First-principles data

crystal; space group; system; theory; remark; result
rhombohedral intermetallic Au6In5Bi; R32, rhombohedral; -; hybrid DFT (HSE06); -; atomic volume 23 Å³ per atom
Ir3S8; R-3; As substituting for S (3-fold site), 1 in 24; DFT (LDA); -; density of states within about 0.4 eV of the Fermi energy 0.239 states/eV per atom
tetragonal Hf4ZrC5 (hafnium zirconium carbide); I4/m, tetragonal; (110) surface plane, 15.5 Å slab; r2SCAN+SOC; doubtful: it includes the strain energy of another functional's geometry; γ_surf 2.8 J m-2
tetragonal intermetallic TaNbSn(100) surface; I4mm, tetragonal; 12.3 Å slab; DFT (PBEsol); -; γ_surf 2.3 J m-2
orthorhombic LaPt2Ge (lanthanum platinum germanide); Pnma, orthorhombic; -; DFT (PBEsol); -; bulk modulus B0 133 GPa
hexagonal LuPtP (lutetium platinum phosphide); P-6m2, hexagonal; -; TM; -; "density of states within about 0.2 eV of the Fermi energy 0.355 states/eV per atom; average vF 6.086 10⁵ m/s"
Ba2PtNi; R3m; -; DFT (PBEsol); -; "unit-cell parameter a 4.320 Å; c-axis length 24.80 Å; ρ 6.567 g/cm³; mean NN distance 2.852 Å; shortest interatomic distance 2.494 Å"
Sn3GeS4Se4; Pm; -; rVV10; doubtful: the gap is so narrow that the bands may be inverted; hole effective mass (harmonic mean over directions) 0.694 m0